Computed values

CrMnS$_4$ (space group P2/m) | r²SCAN+rVV10 | optical reflectivity R at 450 nm 38 % | optical reflectivity R at 550 nm 35 % | optical reflectivity R at 633 nm 34 % | optical reflectivity R at 650 nm 34 %
Ga$_3$La$_2$Si (space group P$\bar{6}$m2) | r²SCAN | mean atomic volume 23.2 Å³/atom